LiZrNiIn (F-43m), neutral In vacancy, 32-atom cell | r2SCAN+rVV10 | net spin moment of the cell 1.074 μB | largest spin moment on one atom 0.119 μB
LiNbO3-type MgTiO3 (R3c), Mn substituting for Ti, 25% Mn | TASK | net spin moment of the cell 3 μB | largest spin moment on one atom 3.025 μB
ordered GaAs0.875Sb0.125 (Pm, monoclinic), neutral Ga vacancy (VGa) (site 2 of 8), calculated in a cell of 32 atoms | DFT-PBEsol (remark: doubtful) | net spin moment of the cell 0.154 μB | largest spin moment on one atom 0.023 μB
W3Se2Te4 (P-6m2, hexagonal), P atom occupying a Te lattice site (PTe) (site 1 of 2), 1 out of 16 | DD-PBE0 (remark: doubtful) | net spin moment of the cell 0.500 μB | largest spin moment on one atom 0.083 μB
zinc aluminum selenide (P-42m, tetragonal), neutral Al vacancy (VAl), calculated in a cell of 56 atoms | DFT-PBEsol | net spin moment of the cell 1 μB | largest spin moment on one atom 0.268 μB
Al3Ga3P4As2 (P3m1, trigonal), neutral Ga vacancy (VGa) (site 1 of 3), calculated in a cell of 48 atoms | optB88-vdW (remark: doubtful) | net spin moment of the cell 1.022 μB
ordered GaSe0.25S0.75 (P-6m2, hexagonal), Ge atom occupying a Ga lattice site (GeGa) (site 4 of 4), 1 out of 24 | r2SCAN+D3(BJ) (remark: doubtful) | net spin moment of the cell 0.250 μB | largest spin moment on one atom 0.048 μB
KTaN2 (I-42d), C substituting for N, 1 in 16 | DFT-PBEsol | net spin moment of the cell 1 μB | largest spin moment on one atom 0.365 μB